DFT results

hexagonal silicon carbide (P6$_{3}$mc), twin-like I3 (T2) stacking fault on (0001) planes, with a periodicity of 50 Å; HSE06 on r2SCAN geometries; theoretical band gap without the fault 3.160 eV
cyclo[C(CH$_{2}$CH$_{3}$)(SiCl$_{2}$)CHCHCHCH] adsorbate on the Si-terminated IrSi(011) facet (axes b < a < c); rev-vdW-DF2; net Bader charge on the adsorbate -0.89 e; work function change on adsorption (one adsorbate per 1.57 nm²) -0.27 eV; highest harmonic wavenumber of the adsorbate 3092 cm-1
bare Mo(110), reaction MeSO3H → O3SMe* + H* (by O-H scission; MeSO3H = methanesulfonic acid), 1.12 nm² cell, gas at 10 Pa; transition-state theory on r2SCAN+rVV10 (remark: this method missed its lab check on sticking probabilities; a lower, reacted state exists; an upper limit; no saddle was found); log10 of the reaction probability per collision (250 °C) 0.0
trigonal ditantalum nitride (P-3m1), S randomly substituted for N, c = 3.0/100 per lattice site, or 9% relative to N sites only, static ions, directional average; PBEsol + Kubo-Greenwood (remark: not checked against measurements); residual resistivity 22.8 μΩ cm; residual resistivity per defect concentration 7.5 μΩ cm per % of sites
isolated neutral Ru–Re diatomic system, head-on approach along the lowest potential curve found, at the stated c.m. energy; scalar-relativistic MP2 (remark: not checked against measurements; lacks spin-orbit coupling, which matters here; less sure, as one determinant describes the pair poorly; far from CCSD(T), as second order isn't enough); distance of closest approach (at 1 eV) 1.649 Å; distance of closest approach (at 3 eV) 1.608 Å
the reaction AlH(CH3)2* → AlH(CH3)* + CH3* on Al/Ir-terminated IrAl(110); r2SCAN+rVV10//rev-vdW-DF2 (remark: the same calculation in rev-vdW-DF2 missed its lab check; it probably has a faster way to split); energy of the transition state relative to the gas-phase reactant -2.95 eV
gas-phase reaction AsH2(OiPr) → AsH2 + OiPr; PBE0-D3(BJ) (remark: not checked against measurements); bond dissociation enthalpy at 298 K 267.1 kJ/mol; reaction entropy at 298 K and 1 bar 166 J/(mol K)
the gas-phase dissociative electron attachment e⁻ + Mo(CO)3(PMe3) → Mo(CO)2(PMe3)⁻ + CO; r2SCAN-D4//ωB97X-D3(BJ) (remark: not checked against measurements); thermochemical threshold energy at 0 K 1.19 eV
gas-phase reaction Ge(NHtBu)4 → Ge(NHtBu)3 + NHtBu; r2SCAN-D4//PBE0-D3(BJ) (remark: not checked against measurements); bond dissociation enthalpy at 298 K 276.5 kJ/mol
heavily nitrogen-doped 3C-SiC (F-43m) with 1.56% silicon-site substitution (7.6×10²⁰ cm⁻³), neutral dopants in a periodic supercell, lattice constants fixed at the undoped r2SCAN values, 3m site symmetry, without SOC; r2SCAN (remark: not checked against measurements); magnetic moment per dopant 1 μB; magnetic moment on N 0.20 μB; magnetic moment on N's neighbors 0.29 μB
a-In–Ga–Zn–O with cation ratio In:Ga:Zn = 3:1:1, O atom (neighbours In at 2.01 Å (which has 5 O), In at 2.04 Å (3 O), In at 2.11 Å (6 O); 2.74 Å from the defect) at an O vacancy holding one H (charge 0; as H on metal; the missing O was bonded to 4 In; nearest metals In at 2.1 Å, In at 2.1 Å, In at 2.6 Å, In at 2.6 Å and In at 2.9 Å); HSE06 on r2SCAN geometries (remark: a learned potential made the glass; it may ionize in a larger cell; this form is never the stable one in HSE06); net s spin on the atom (in its PAW sphere) 0.004 electrons; net p spin on the atom (in its PAW sphere) 0.066 electrons
HfCp2Cl2 adsorbed on hydroxylated monoclinic HfO2(-111), with 2.3 terminal OH and 2.3 bridging OH per nm², not dissociated, surface concentration 0.76E14 cm-2; RPBE-D3//r2SCAN+rVV10 (remark: not checked against measurements); adsorption energy (negative if bound) -1.30 eV
a free-standing (101) film of 8 cation layers cut from polar orthorhombic (Pca21) Hf0.5Zr0.5O2, polar axis c, Hf and Zr in alternate planes, with 1 × (O replaced by N on the positive face and O replaced by F on the negative face) per 37 Å² cell; r2SCAN+rVV10 (remark: not checked against measurements); mean cation Bader charge in cation layer 7 (counted from the polarization's positive face) 2.67 e; mean cation Bader charge in cation layer 8 (counted from the polarization's positive face) 2.63 e
gas-phase elimination of an atomic bromine anion from NiOBr⁻ to leave NiO; ωB97M-V//ωB97X-D3(BJ) (remark: not checked against measurements); dissociation energy at 0 K 3.07 eV
N on O's site in amorphous In2O3, at an O site originally bonded to In at 2.02 Å, In at 2.10 Å, In at 2.16 Å; HISS (remark: a learned potential made the glass; not checked against measurements, and a related check on crystals missed; a single hole may be bound too weakly; one site in one model); transition level below conduction band (+1/0) 1.14 eV; transition level below conduction band (0/-1) 0.06 eV; transition level above valence band (+1/0) 1.93 eV; transition level above valence band (0/-1) 3.02 eV
hydroxylated monoclinic ZrO2(-111), with 4.5 bridging OH per nm², reaction O-H* + Hf(MeCp)2Me(OMe) → O-Hf(MeCp)2(OMe)* + CH4 (Hf(MeCp)2Me(OMe) = methoxo(methyl)bis(methylcyclopentadienyl)hafnium), 1.33 nm² cell, gas at 10 Pa; transition-state theory on ωB97M-V//r2SCAN+rVV10 (remark: r2SCAN+rVV10 missed its lab check on sticking probabilities; includes a rearrangement of the surface; other bonds change too; with estimated vibrations); log10 of the net rate per site in s⁻¹, ignoring competing reactions (150 °C) 3.9; log10 of the net rate per site in s⁻¹, ignoring competing reactions (250 °C) 4.0; log10 of the net rate per site in s⁻¹, ignoring competing reactions (350 °C) 3.5; log10 of the net rate per site in s⁻¹, ignoring competing reactions (450 °C) 2.6
alpha-alumina (R-3c), vacancy–carbon defect pair (v$_{O}$–C$_{O}$), charge +1, spin 1/2, about C1 symmetry, nucleus: O with 4 Al at 1.86 to 1.98 Å, 2.79 Å from the atom with the most spin; PBEsol on HSE06 geometries; isotropic ¹⁷O hyperfine coupling a -20.9 MHz; axial ¹⁷O hyperfine coupling b (A∥ = a + 2b) -5.64 MHz; quadrupole coupling eQVzz/h of ¹⁷O 2.16 MHz; net spin on the atom (in its Voronoi cell) 0.039 electrons
Co at the Ru(0001)/TiN(111) coincidence interface with Ti-terminated TiN, 1 solute per 1.01 nm², 16:13 surface unit cell match, twist angle 13.9°, TiN strain 0.3% and 0.3%; r2SCAN (remark: not checked against measurements; an idealized interface, with no sites tried inside the TiN; the conductor would break within itself first); free-surface segregation energy from a substitutional site in bulk Ru (negative if bound) (solute on the Ru fracture surface) -0.40 eV
P21/c monoclinic phase of HfO$_{2}$ with La dopants on 12.5% of cation sites and Ta co-dopants on 12.5%, fully relaxed, single Hf$_{24}$La$_{4}$Ta$_{4}$O$_{64}$ SQS; LDA (remark: not checked against measurements); mean optical permittivity 5.16
(110) surface of CsCl-type RhAl after random deposition of 8.0 C atoms per nm² and annealing, average of 2 samples, 100 Å² surface supercell; r2SCAN; mean Al-C bond length between added atoms and the substrate 2.03 Å; mean Rh-C bond length between added atoms and the substrate 2.16 Å
elementary step CH$_{3}$CH(CH$_{3}$)NC(CH$_{3}$)NC(CH$_{2}$)CH$_{3}$* + O* → CH$_{3}$CH(CH$_{2}$)NC(CH$_{3}$)NC(CH$_{2}$)CH$_{3}$* + OH* on Cu(111); optB88-vdW//rev-vdW-DF2 (remark: not checked against measurements); reaction energy (each species adsorbed separately) 0.19 eV
gas-phase dissociative ionization e⁻ + AlMe(NMe2)2 → AlMe(NMe2)⁺ + NMe2 + 2 e⁻; B2GP-PLYP-D3(BJ)//ωB97X-D3(BJ) (remark: not checked against measurements); thermochemical threshold energy at 0 K 10.11 eV
tetragonal pentatungsten trisilicide (I4/mcm), jump of one matrix tungsten atom into an adjacent vacant tungsten site, 16k-to-4b jump of 3.02 Å on the W sublattice, fractional displacement (0.08, 0.28, -0.25); r2SCAN + a wind-force scattering model (remark: this method missed its lab check; its sign is often wrong in transition metals); electron-wind coefficient K, the wind's effective charge times the resistivity (negative if pushed along the electron flow) (current along the jump) -98 μΩ cm; electron-wind coefficient K, the wind's effective charge times the resistivity (negative if pushed along the electron flow) (current along c) 6 μΩ cm; electron-wind coefficient K, the wind's effective charge times the resistivity (negative if pushed along the electron flow) (current across c) -118 μΩ cm
a-Ga-Zn-O (cation ratio Ga:Zn = 5:1), O atom (bonded to 3 Ga at 1.81 to 2.18 Å), quenched, defect-free, sample ID 2; LAK on r2SCAN geometries (remark: such values missed their lab check; a learned potential made the glass); quadrupole coupling C_Q of ¹⁷O -4.45 MHz
1L-MoS$_{2}$ after adsorption of 8.6 Cl/nm², removal of one surface atom as MoCl5(g), lateral cell area of 1.40 nm²; rev-vdW-DF2//r2SCAN+rVV10 (remark: not checked against measurements; a rebuilt layer, which a real surface needn't reach; an upper bound); removal energy (at the easiest site found, with any ligands taken from the surface) 1.34 eV
interstitial H near the interface of amorphous HfO2 on amorphous In3GaZn2O8, 0.1 Å into the amorphous HfO2 from interface 2, bonded to 1 O at charge +1, bonded to 1 Hf + 1 In at charge -1; HSE06 (remark: one site in one model; one charge is only metastable; its depth differs with its charge; this method missed its lab check); transition level above valence band of amorphous In3GaZn2O8 (+1/-1) 3.31 eV; transition level below conduction band of amorphous In3GaZn2O8 (+1/-1) -1.05 eV; transition level above valence band of amorphous HfO2 (+1/-1) 3.27 eV; transition level below conduction band of amorphous HfO2 (+1/-1) 2.28 eV
α-germanium telluride (R3m), lanthanum-for-germanium substitution (La$_{Ge}$), chemical potentials referenced to the elemental phases; rev-vdW-DF2 with HSE06 band edges (remark: not checked against measurements); formation energy with Fermi level in mid gap -2.43 eV; most stable charge with Fermi level in mid gap 1 e
gaseous Ti(C18H15As)Cl4 (C18H15As has SMILES c1ccc([As](c2ccccc2)c2ccccc2)cc1), from the crystal with space group P21/c, 4 formula units per primitive cell; r2SCAN on an unrelaxed geometry taken from a crystal; energy of the S = 1 state relative to the S = 0 state 245 kJ/mol
a-In–Ga–Zn–O with cation ratio In:Ga:Zn = 1:1:2, O atom (neighbours Ga at 1.81 Å (which has 4 O), Zn at 2.04 Å (4 O), In at 2.13 Å (5 O)), defect-free, melt-quenched sample 2, broadened by 1 eV, energy scale aligned to the experimental peak of ZnO; r2SCAN with a full core hole (remark: such values missed their lab check; a learned potential made the glass); onset of the O K-edge absorption (where the cross-section reaches 0.25 Mb) 531.62 eV; centroid of the O K-edge absorption (over 528 to 548 eV) 538.37 eV; peak energy of the O K-edge absorption (1st of 3 peaks) 534.1 eV; peak energy of the O K-edge absorption (2nd of 3 peaks) 536.6 eV; peak energy of the O K-edge absorption (3rd of 3 peaks) 544.9 eV
hexagonal LuNi$_{2}$Al$_{3}$ (P6/mmm), r2SCAN lattice parameters and atomic positions; r2SCAN + Boltzmann transport with a constant relaxation time (remark: this method missed its lab check on Hall coefficients for a constant mean free path; the mean Hall coefficient's sign depends on the scattering that is assumed); ordinary weak-field Hall coefficient at 295 K (negative if electron-like) (field along a) 3.51 ×10⁻¹⁰ m³/C; ordinary weak-field Hall coefficient at 295 K (negative if electron-like) (field along c) -4.20 ×10⁻¹⁰ m³/C; ordinary weak-field Hall coefficient at 295 K (negative if electron-like) (averaged over directions) 0.940 ×10⁻¹⁰ m³/C
gas-phase reaction SiMe3(OiPr) → SiMe2(OiPr) + Me; a collision-limit estimate on PBE0-D3(BJ) (remark: not checked against measurements); log10 of an upper bound on the high-pressure rate constant in s⁻¹ (200 °C) -22.6; log10 of an upper bound on the high-pressure rate constant in s⁻¹ (300 °C) -15.4; log10 of an upper bound on the high-pressure rate constant in s⁻¹ (400 °C) -10.3
exit-channel complex of the gas-phase Co(CH$_{2}$CHCH$_{2}$)(CO)$_{3}$ + BH$_{3}$ → CoH(CO)$_{3}$ + BH$_{2}$CH$_{2}$CHCH$_{2}$ ligand exchange, spin singlet; r2SCAN-D4//ωB97X-D3(BJ) (remark: not checked against measurements); enthalpy at 298 K relative to the separated reactants -58.4 kJ/mol